compound; case; theory; remark; result
bare amorphous InGaZnO4; "surface Ga atom (bonded to H and 3 O; 1.9 Å below the adsorbate-free surface's top heavy atom) beside reacted SiH3(NMe2) (split into C2H8NSi (on O and Zn) and H (on Ga)), coverage 0.86 per nm²"; r2SCAN ΔSCF on r2SCAN+rVV10 geometries; "its lab check passed, but had no case like this; one small patch, and a learned potential made the glass; other products may be lower"; "binding energy offset of the gallium 2p3/2 photoemission peak from the substrate's own peak -0.05 eV; initial-state contribution to the substrate-referenced gallium 2p3/2 binding-energy shift -0.12 eV; screening component of the substrate-referenced gallium 2p3/2 binding-energy shift 0.07 eV"
a-SiO2 with 4.1 surface OH sites per nm²; band of the torsion of OH bonded to Si (one mode per cell) at the reacting site before the step O-H* + SiMe3(NMe2) → O-SiMe2(NMe2)* + CH4, 1.5 nm² cell; DFT-PBEsol; "such values missed their lab check in r2SCAN+rVV10; one small patch, and a learned potential made the glass; less sure, as it couples to atoms that were held"; ω_harm 566 1/cm
T-phase (P42/nmc) HfO2 (112) film with 8 layers of metal ions and vacuum on both sides; indexed on a 3.6 × 3.6 × 5.2 Å cell, with 5 H2O taken up on each face per 36 Å² cell; r2SCAN+rVV10; "not checked against measurements; the film left that phase as it relaxed, and what it became depends on the search"; "cation interlayer distance d_1,2, counted from the surface and averaged over the two sides of the slab 1.609 angstrom; cation interlayer distance d_2,3, counted from the surface and averaged over the two sides of the slab 2.025 angstrom; cation interlayer distance d_3,4, counted from the surface and averaged over the two sides of the slab 1.597 angstrom; cation interlayer distance d_4,5, counted from the surface and averaged over the two sides of the slab 2.032 angstrom"